Computed values

PBEsol gives NiSrTeO6 (P312) a Debye temperature derived from elastic moduli of 441.2 K.
PBEsol gives VCrMnSi (F-43m) a Debye temperature derived from elastic moduli of 604.9 K.
PBEsol predicts that AuBaO2 (R-3m) has a Debye temperature derived from elastic moduli of 156.9 K.
PBEsol gives Al2MgGeO6 (C2/c) a Debye temperature derived from elastic moduli of 592.0 K.